Calculated properties

adsorbate-free Re(0001) surface, ordered monolayer of the thiol C8H18S (R-SH → RS* + ½ H2, R = octyl), 2-molecule cell, 4.36 molecules/nm² by rev-vdW-DF2 => total number of gauche linkages in the tails 0 per cell, average number of bonds to the surface 3 per molecule, average S–Re bond length (molecule–surface) 2.53 Å
pristine MgO(100), ordered monolayer of the thiol C8H18S (R-SH → RS* + H*, R = octyl, H* on a surface anion), 1-molecule cell, 3.79 molecules/nm² by rev-vdW-DF2 (remark: protons moved, so the layer isn't quite the equation's product) => total number of gauche linkages in the tails 0 per cell, average number of bonds to the surface 1 per molecule, bond distance between the adsorbate S and the surface Mg 2.83 Å
adsorbate-free Ta(110) surface, ordered monolayer of the amine C12H27N (R-NH2 → RNH2*, R = dodecyl), 2-molecule cell, 5.21 molecules/nm² by rev-vdW-DF2 => total number of gauche linkages in the tails 0 per cell, average number of bonds to the surface 1 per molecule, average N–Ta bond length (molecule–surface) 2.35 Å
pristine TiN(100), ordered monolayer of the thiol C11H22S (R-SH → RS* + ½ H2, R = undec-10-enyl), 2-molecule cell, 3.2 molecules/nm² by rev-vdW-DF2 => total number of gauche linkages in the tails 0 per cell, average number of bonds to the surface 2 per molecule, average S–Ti bond length (molecule–surface) 2.63 Å
bare (001) surface of the monoclinic polymorph of ZrO2, ordered monolayer of the alcohol C8H18O (R-OH → RO* + H*, R = octyl, H* on a surface anion), 1-molecule cell, 3.73 molecules/nm² by rev-vdW-DF2 => total number of gauche linkages in the tails 0 per cell, average number of bonds to the surface 2 per molecule, average O–Zr bond length (molecule–surface) 2.18 Å
bare Nb(110), ordered monolayer of the amine C8H19N (R-NH2 → RNH2*, R = octyl), 5.21 molecules per nm², 2 per cell by rev-vdW-DF2 => total number of gauche linkages in the tails 0 per cell, average number of bonds to the surface 1 per molecule, average N–Nb bond length (molecule–surface) 2.39 Å
adsorbate-free Ti(0001) surface, ordered monolayer of the carboxylic acid C9H18O2 (R-COOH → RCOO* + ½ H2, R = octyl), 2-molecule cell, 3.85 molecules/nm² by rev-vdW-DF2 (remark: r2SCAN+rVV10's magnetism here may be an artefact; a carboxylate has bent over, and binds through its carbon too; without spin, though the layer may be magnetic) => total number of gauche linkages in the tails 0 per cell, average number of bonds to the surface 9 per molecule, average O–Ti bond length (molecule–surface) 2.11 Å, average C–Ti bond length (molecule–surface) 2.39 Å
bare (001) surface of the monoclinic polymorph of WO3, ordered monolayer of the carboxylic acid C7H5F9O2 (R-COOH → RCOO* + H*, R = 1H,1H,2H,2H-perfluorohexyl, H* on a surface anion), 2-molecule cell, 3.69 molecules/nm² by rev-vdW-DF2 (remark: protons moved, so the layer isn't quite the equation's product) => total number of gauche linkages in the tails 0 per cell, average number of bonds to the surface 1 per molecule, average O–W bond length (molecule–surface) 2.23 Å
adsorbate-free Al(111) surface, ordered monolayer of the carboxylic acid C19H38O2 (R-COOH → RCOO* + ½ H2, R = octadecyl), 1-molecule cell, 3.63 molecules/nm² by rev-vdW-DF2 => total number of gauche linkages in the tails 0 per cell, average number of bonds to the surface 2 per molecule, average O–Al bond length (molecule–surface) 1.92 Å
rutile SnO2, clean (110) surface, ordered monolayer of the carboxylic acid C13H23F3O2 (R-COOH → RCOO* + H*, R = 12,12,12-trifluorododecyl, H* on a surface anion), 2-molecule cell, 4.66 molecules/nm² by rev-vdW-DF2 (remark: sensitive to the slab's thickness; not every molecule is bonded to the surface; protons moved, so the layer isn't quite the equation's product) => total number of gauche linkages in the tails 0 per cell, average number of bonds to the surface 1 per molecule, average O–Sn bond length (molecule–surface) 2.17 Å
pristine RuO2(110), ordered monolayer of the alcohol C12H26O (R-OH → RO* + H*, R = dodecyl, H* on a surface anion), 2-molecule cell, 5.1 molecules/nm² by rev-vdW-DF2 (remark: r2SCAN+rVV10's magnetism here may be an artefact; protons moved, so the layer isn't quite the equation's product; without spin, though the layer may be magnetic) => total number of gauche linkages in the tails 0 per cell, average number of bonds to the surface 1 per molecule, average O–Ru bond length (molecule–surface) 2.12 Å
bare hexagonal La2O3(0001), ordered monolayer of the amine C8H19N (R-NH2 → RNH2*, R = octyl), 2.99 molecules per nm², 2 per cell by rev-vdW-DF2 => total number of gauche linkages in the tails 0 per cell, average number of bonds to the surface 1 per molecule, average N–La bond length (molecule–surface) 2.74 Å
adsorbate-free Rh(111) surface, ordered monolayer of the alkyne C12H5F17 (R-C≡CH → RCC* + ½ H2, R = 1H,1H,2H,2H-perfluorodecyl), 2-molecule cell, 3.22 molecules/nm² by rev-vdW-DF2 => total number of gauche linkages in the tails 0 per cell, average number of bonds to the surface 5.5 per molecule, average C–Rh bond length (molecule–surface) 2.13 Å
adsorbate-free Ir(111) surface, ordered monolayer of the alcohol C18H38O (R-OH → RO* + ½ H2, R = octadecyl), 1-molecule cell, 3.93 molecules/nm² by rev-vdW-DF2 => total number of gauche linkages in the tails 0 per cell, average number of bonds to the surface 1 per molecule, bond distance between the adsorbate O and the surface Ir 2.01 Å
pristine AlN(10-10), ordered monolayer of the amine C18H39N (R-NH2 → RNH2*, R = octadecyl), 2-molecule cell, 4.32 molecules/nm² by rev-vdW-DF2 (remark: protons moved, so the layer isn't quite the equation's product) => total number of gauche linkages in the tails 0 per cell, average number of bonds to the surface 1 per molecule, average N–Al bond length (molecule–surface) 1.84 Å